Simulation summary

When In3BN4 (Cmc2_1) is calculated with PBE+D3(BJ) (remark: doubtful: the gap is so narrow that the bands may be inverted), the hole effective mass mh* harmonically averaged over directions is 1.189 m0.